Compound  Symmetry  Method  Volume per atom [A^3/atom]
AgMnOTe  P4/nmm  r²SCAN  19.9
Ca2Ag3Sn  Fmmm  r²SCAN  24.2
ZrPd2Au2  C2/m  r²SCAN  16.9
KHgF2  Pm  r²SCAN  22.9
Li5BiS4  Immm  r²SCAN  19.1
RbNa(O2)2  P-1  r²SCAN  16.9
Na4Ga3Ge3O12I  P-43n  r²SCAN  17.3
RaSrAmSbO6  P-1  r²SCAN  15.5
BaV2F8  C2/m  r2SCAN+U  13.5
Ba2EuAlO5  P21  r²SCAN  16.3
ZrPd7  Fm-3m  r²SCAN  15.5
Tm2CoIn8  P4/mmm  r²SCAN  22.4
RbNp2F11  Ibam  r²SCAN  21.0
Ca6PtAs2  P-62m  r2SCAN+rVV10  26.3
RaCa4Te5  C2/m  r2SCAN+rVV10  34.8
Na3Tm2BiS6  C2/m  r²SCAN  22.6
LaAu3Al2  Cmcm  r²SCAN  20.5
SrCo2N2  Ibam  r²SCAN  15.0
CsAgSb2Cl8  P-1  r2SCAN+rVV10  29.1
CuRuO4  I4_1/a  r2SCAN+rVV10  11.2
KBaPdH3  P6_3/mmc  r²SCAN  18.5
V4AuInC2  P-6m2  r²SCAN  12.8
ZrRuIrAl  F-43m  r²SCAN  15.5
RbAg2Ca2F7  C2/m  r²SCAN  16.5
Y2Ni3AuSi4  P-4m2  r²SCAN  15.5
Tb7IrBr12  R-3  r2SCAN+rVV10  31.2
Sr4LaFe4CrO15  Cm  r2SCAN+U  11.7
K3Sb7O9S3  P6_3  r²SCAN  23.2
Ca3Ru  Pnma  r²SCAN  28.7
CoGa2  Cmcm  r²SCAN  13.5
SrCu2Zn10  Fmmm  r²SCAN  15.4
NiSeS  P2_13  r²SCAN  16.8